Computed values

Crystal	Space group	Case	Theory	Remark	Result
Ag2Zn3Ga2	C2/m	-	DFT-PBEsol	doubtful: it relaxed to a cell whose proportions differ from the given one's by over 8%; without LO-TO splitting	top zone-centre optical mode 180 cm-1
triclinic Re2SSe2Te	P-1, #2	-	DFT (LDA)	doubtful: it includes the strain energy of another functional's geometry	formation enthalpy -0.42 eV/atom
monoclinic LaY5N6	C2/m, #12	-	DFT-r2SCAN	-	lattice parameter along the a axis 6.088 Å; b lattice parameter 10.54 Å; c-axis lattice parameter 6.080 Å; crystallographic density D_x 6.024 g/cc; mean NN distance 2.429 Å; angle between the a and c axes of the conventional cell 109.5 degrees
orthorhombic NaIn2I3(001)	Immm, #71	thickness t = 21.5 Å	DFT-HSE06	-	surface formation energy 0.09 J m⁻²
Co2NiGa3	P4/mmm	-	DFT-r2SCAN	-	formation enthalpy -0.23 eV/atom
LiMnO2	Fddd	neutral O interstitial, 32-atom cell, from the pure elements	SOGGA	doubtful: it includes the strain energy of another functional's geometry	formation energy 1.67 eV
rhombohedral Ru6NiAl7	R-3, #148	Ge substituting for Al (next to 1 Ni and 7 Ru), 1 out of 14	optB88-vdW	doubtful: it includes the strain energy of another functional's geometry	substitutional energy 0.94 eV
tetragonal CaAl2Te4	I422, #97	-	DFT-PBEsol	-	electron effective mass 0.26 mₑ
BaPtAs2O8	C2/m	Sb substituting for As, 1 in 6	DFT-HSE06	-	theoretical largest eigenvalue gap in the neighborhood of the Fermi level 3.342 eV; theoretical HOMO-LUMO gap 3.342 eV
tetragonal La2CuZn4Al3	P-4m2, #115	neutral La-on-Zn antisite defect (site 3 of 3), supercell of 30 atoms	DFT-PBEsol	-	D(E) averaged from about 0.4 eV below to about 0.4 eV above E_F 0.458 states/eV per atom
trigonal Ba3MgFe2O9	P-3m1, #164	Ru substituting for Fe, 1 out of 6	DFT-HSE06	-	theoretical largest eigenvalue gap in the neighborhood of the Fermi level 1.051 eV; theoretical HOMO-LUMO gap 1.051 eV; total spin magnetic moment of the cell 0.000 Bohr magnetons; largest atomic spin magnetic moment 2.813 Bohr magnetons
CeCu2Si2	-	(100)-oriented slab, ca. 8 Å thick, outermost cerium exchanged for yttrium	PBEsol+SOC	-	D(E) averaged from about 0.2 eV below to about 0.2 eV above E_F 0.995 states/eV per atom